{"formula": "Bi₄S₃Te₃", "sg": "No. 8", "xc": "rev-vdW-DF2", "heat of formation [eV/atom]": -0.3}
{"formula": "Ga₅IrZr", "sg": "No. 123", "xc": "MACE-MPA-0 (machine-learned potential)", "second-order elastic constant C44 [GPa]": 57.11, "Poisson's ratio νH in the Hill approximation": 0.322, "polycrystalline longitudinal sound velocity [km s⁻¹]": 4.581, "polycrystalline shear wave velocity [km s⁻¹]": 2.350, "elastic Debye temperature θD [K]": 302.9}
{"formula": "AgBr₄CuZn", "sg": "No. 1", "case": "P1 order with 67% unlike pairs", "xc": "GFN1-xTB (tight binding)", "remark": "doubtful", "harmonic mean of the directional hole effective masses [m_e]": 3.394}
{"formula": "HfSnPtTe6", "sg": "P3m1", "case": "at 4.5 GPa", "xc": "r²SCAN+rVV10", "average DOS within approximately ±0.2 eV of the Fermi level [states/eV per atom]": 0.356}
{"formula": "AsS₃Sn", "sg": "No. 12", "xc": "LDA", "theoretical E_gap [eV]": 0.9}
{"formula": "Br₂GeLa₂", "sg": "No. 164", "xc": "GW (G0W0 from HSE06)", "theoretical E_gap [eV]": 0.8}
{"formula": "MoAu3", "sg": "Pmmn", "xc": "SevenNet-0 (machine-learned potential)", "remark": "doubtful: it relaxed to a cell whose proportions differ from the given one's by over 8%", "polycrystalline shear modulus in the Voigt-Reuss-Hill approximation [GPa]": 18.07, "isotropic Young's modulus in the Voigt–Reuss–Hill (VRH) scheme [GPa]": 51.91, "Poisson's ratio νH in the Hill approximation": 0.436, "polycrystalline longitudinal sound velocity [km s⁻¹]": 3.166, "polycrystalline shear wave velocity [km s⁻¹]": 1.064, "elastic Debye temperature θD [K]": 137.8}
{"formula": "In₅Ti₃", "sg": "No. 65", "xc": "r²SCAN+SOC", "average DOS within approximately ±0.2 eV of the Fermi level [states/eV per atom]": 0.593}
{"formula": "Ag₄Hg₂OSSn₂Te₆", "sg": "No. 8", "xc": "PBEsol", "mean atomic volume [Å3/atom]": 29}
{"formula": "AcInOSe2", "sg": "P4/nmm", "xc": "HSE06", "theoretical E_gap [eV]": 1.9}
{"formula": "Pb₂SrTe₃", "sg": "No. 164", "xc": "PBEsol", "second-order elastic constant C13 [GPa]": 33.14, "second-order elastic constant C33 [GPa]": 61.07, "second-order elastic constant C44 [GPa]": 38.57, "Poisson's ratio νH in the Hill approximation": 0.262, "polycrystalline longitudinal sound velocity [km s⁻¹]": 3.205, "polycrystalline shear wave velocity [km s⁻¹]": 1.820}
{"formula": "Fe₂GeMn₂Sc₄Si₃", "sg": "No. 6", "xc": "PBEsol", "net magnetization [Bohr magnetons per atom]": 0.4}